Computed values

a-InGaZnO (In:Ga:Zn = 1:3:6), O atom (bonded to 1 Ga and 2 Zn; 2.88 Å from the defect) at interstitial H (charge -1; as H on metal; nearest metals Ga at 1.6 Å, Ga at 2.3 Å, Zn at 2.6 Å, Zn at 3.1 Å and Zn at 3.3 Å) / r2SCAN (remark: such values missed their lab check; a learned potential made the glass; usually not the lowest form at this charge) / quadrupole coupling C_Q of ¹⁷O: 5.51 MHz / field-gradient asymmetry η: 0.28
InGaZnO₄ with an amorphous structure, O atom (neighbours Ga at 1.91 Å (which has 4 O), Ga at 1.98 Å (4 O), Zn at 2.15 Å (4 O), In at 2.20 Å (5 O); 3.62 Å from the defect) at an O vacancy holding one H (charge +1; as H on metal; the missing O was bonded to 1 In, 1 Ga and 2 Zn; nearest metals Ga at 1.9 Å, Zn at 2.3 Å, Zn at 2.4 Å, In at 2.5 Å and Zn at 3.2 Å) / r2SCAN (remark: such values missed their lab check; a learned potential made the glass) / quadrupole coupling C_Q of ¹⁷O: -2.91 MHz / field-gradient asymmetry η: 0.89